2H-SiC [P6<sub>3</sub>mc, #186], started as wurtzite | PBE (remark: doubtful: it includes the strain energy of another functional's geometry) | ΔE relative to R3m: -745.4 meV per atom